First-principles data

SmNi2Sb2 in No. 129
functional: DFT (r2SCAN)
states at Fermi level with spin-orbit coupling: 0.39 per eV per atom

Pd6GeSb2 in No. 189
functional: DFT (r2SCAN)
states at Fermi level with spin-orbit coupling: 0.47 per eV per atom